Computed values

MACE-MPA-0 (machine-learned potential) gives tetragonal NV₂ [P4₂/mnm, tetragonal] a cell volume per atom of 10.8 Å3/atom.
PET-OMAD-S (machine-learned potential) gives monoclinic AsNb₃P₂ [C2, monoclinic] (+1.6% biaxial strain in the (100) plane) a cell volume per atom of 16.4 Å3/atom.